## amorphous SiO₂ with a surface OH density of 4.1 nm⁻², band of the bend of OH bonded to Si (mixed with the Si-O stretch of OH bonded to Si; motion of the slab's own bonds; one mode per cell) at the reacting site after the step O-H* + SiH2I2 → O-SiH2I* + HI, 1.5 nm² supercell
DFT (PBEsol) results
remark: such values missed their lab check in r2SCAN+rVV10; one small patch, and a learned potential made the glass; the product may have lower forms
vibrational frequency in the harmonic approximation: 944 1/cm

## (1̄11) facet of monoclinic HfO₂ hydroxylated to 2.3 terminal and 2.3 bridging OH sites per nm², band of the skeletal bend at CH bonded to two C and Ru (mixed with the antisymmetric Ru-C stretch of CH bonded to two C and Ru; 2 modes per cell) at the reacting site after the step O-H* + RuCp2 → O-Ru(C5H5)* + CpH, 1.3 nm² supercell
r²SCAN+rVV10 results
remark: such values missed their lab check in r2SCAN+rVV10; the product may have lower forms
intensity-weighted mean harmonic frequency: 598 1/cm
harmonic wavenumber after deuteration (H → D): 535 1/cm

## bare Ru(0001), band of the up-and-down vibration of H bonded to three Ru (mixed with the in-plane vibration of H bonded to three Ru; one mode per cell) at the reacting site before the step SiH3* → SiH2* + H* (earlier: SiH4 dissociates at its bond to H), 1.0 nm² cell
DFT (PBEsol) results
remark: such values missed their lab check in r2SCAN+rVV10; other bonds also changed, which the equation doesn't show
vibrational frequency in the harmonic approximation: 1287 1/cm

## Si(110) slab with H atoms on the remaining surface sites, band of the bend of SiH bonded to three Si (4 modes per cell) at the reacting site before the step Br* + H* → HBr(g) (at two bonded surface atoms (Ge-Br and Ge-H)), 1.3 nm² supercell
DFT (PBEsol) results
intensity-weighted mean harmonic frequency: 584 1/cm